According to CCSD(T) with measured sublimation enthalpies and rev-vdW-DF2's formation energy of the solid, the reaction 3 Al(CH3CH(CH2)CH3)3(g) + Cu(P(CH3)3)Cp(g) → CuAl2(s) + Al(CH3CH(CH2)CH3)2Cp(g) + 7 CH3C(CH2)CH3(g) + P(CH3)3(g) + 7/2 H2(g) has an enthalpy change of the reaction at 298 K of 3.88 eV.
At the CCSD(T) with measured sublimation enthalpies level, the reaction Rh(acac)(cod)(g) → Rh(s) + cod(g) + 4/5 Hacac(g) + 3/10 C2H2(g) + 2/5 CO(g) (Hacac: acetylacetone (enol), acac: acetylacetonate, cod: 1,5-cyclooctadiene) shows an enthalpy change of the reaction at 298 K of 0.99 eV.
According to ωB97M-V with measured sublimation enthalpies, the reaction 1/3 [CuCl]3(g) + 1/2 H2(g) → Cu(s) + HCl(g) (remark: this method missed its lab check) has an enthalpy change of the reaction at 298 K of -0.05 eV.
At the ωB97M-V with measured sublimation enthalpies level, the reaction Mo(N(CH3)2)4(g) → Mo(s) + 8/3 CH3NCH2(g) + 2/3 N2(g) + 8/3 CH4(g) (remark: this method missed its lab check) shows an enthalpy change of the reaction at 298 K of -1.28 eV.
According to ωB97M-V with measured sublimation enthalpies and rev-vdW-DF2's formation energy of the solid, the reaction Ni(CH$_{2}$CHCH$_{2}$)$_{2}$(g) + 4 SiH$_{2}$I$_{2}$(g) → NiSi$_{2}$(s) + 2 SiI$_{4}$(g) + 2 CH$_{3}$CHCH$_{2}$(g) + 3 H$_{2}$(g), per Ni(CH$_{2}$CHCH$_{2}$)$_{2}$ consumed (remark: this method missed its lab check) has an enthalpy change of the reaction at 298 K of -3.53 eV.
At the CCSD(T) with measured sublimation enthalpies level, the reaction Ni(dmap)2(g) + 2 SiH4(g) → Ni(s) + 2 SiH3OCH(CH2N(CH3)2)(CH3)(g) + H2(g) (dmap: 1-dimethylamino-2-propoxide) shows an enthalpy change of the reaction at 298 K of -1.64 eV.
According to CCSD(T) with measured sublimation enthalpies, the reaction Ir(EtCp)(cod)(g) + 1/2 CH3OH(g) → Ir(s) + cod(g) + EtCpH(g) + 1/2 HCHO(g) (EtCpH: 1-ethylcyclopentadiene, cod: 1,5-cyclooctadiene) has an enthalpy change of the reaction at 298 K of 0.96 eV.
At the ωB97M(2) with measured sublimation enthalpies and rev-vdW-DF2's formation energy of the solid level, the reaction 1/2 [ScCl3]2(g) + 4 SiH3N(CH3)2(g) → ScSi(s) + 4 CH3NCH2(g) + 3 SiH3Cl(g) + 7/2 H2(g) (remark: the same calculation in ωB97M-V missed its lab check) shows an enthalpy change of the reaction at 298 K of 6.70 eV.
According to ωB97M(2) with measured sublimation enthalpies and rev-vdW-DF2's formation energy of the solid, the reaction 5 MoF5(g) + 34/3 SiH3CH3(g) → Mo5Si3(s) + 25/3 SiF3CH3(g) + 31/2 H2(g) + 3 CH4(g) (remark: the same calculation in ωB97M-V missed its lab check) has an enthalpy change of the reaction at 298 K of -41.74 eV.
According to ωB97M-V with measured sublimation enthalpies and rev-vdW-DF2's formation energy of the solid, the reaction Pt(CH2CHCH2)2(g) + SiH3N(CH3)2(g) → PtSi(s) + 2 CH3CHCH2(g) + CH3NCH2(g) + H2(g) (remark: this method missed its lab check) has an enthalpy change of the reaction at 298 K of -2.35 eV.
At the CCSD(T) with measured sublimation enthalpies and rev-vdW-DF2's formation energy of the solid level, the reaction Ti(N(CH3)2)2Cl2(g) + 3 SiH2I2(g) → TiSi2(s) + 2 CH3NCH2(g) + SiCl2(g) + H2(g) + 6 HI(g) shows an enthalpy change of the reaction at 298 K of 7.21 eV.
At the CCSD(T) with measured sublimation enthalpies level, the reaction Ru(PhEt)(chd)(g) + 35/4 O2(g) → Ru(s) + C6H6(g) + 8 CO2(g) + 9/2 H2(g) + 3/2 H2O(g) (PhEt: ethylbenzene, chd: 1,3-cyclohexadiene) shows an enthalpy change of the reaction at 298 K of -37.19 eV.
At the ωB97M-V with measured sublimation enthalpies level, the reaction WO2Cl2(g) + 1/2 CH3CH2OH(g) → W(s) + CO2(g) + 2 HCl(g) + 1/2 H2O(g) (remark: this method missed its lab check) shows an enthalpy change of the reaction at 298 K of 0.75 eV.
At the ωB97M(2) with measured sublimation enthalpies level, the reaction Co(tmeda)Cl2(g) + 2 AlH3(N(CH3)3)(g) → Co(s) + 2 AlCl(g) + CH3N(CH3)CHCHN(CH3)CH3(g) + 2 N(CH3)3(g) + 4 H2(g) (tmeda: tetramethylethylenediamine) (remark: the same calculation in ωB97M-V missed its lab check) shows an enthalpy change of the reaction at 298 K of 3.69 eV.